DFT results

orthorhombic Ag1 Cu1 O2 [Pmna] / rMS-RPBEl (remark: doubtful: it includes the strain energy of another functional's geometry) / energy relative to the Pmmm phase: 23.90 meV atom⁻¹